DFT results

| Crystal | Space group | Case | Theory | Lattice constant a [Å] | Lattice constant c [Å] | Density [g/cm³] | Mean distance to the nearest neighbour [Å] | Shortest distance from Ru to its first shell of neighbours [Å] | Longest distance from Ru to its first shell of neighbours [Å] |
|---|---|---|---|---|---|---|---|---|---|
| Sc4RuCo | P4/mmm | +0.5% biaxial strain in the (001) plane | GGA-PBEsol | 3.164 | 11.34 | 4.968 | 2.693 | 2.708 | 2.708 |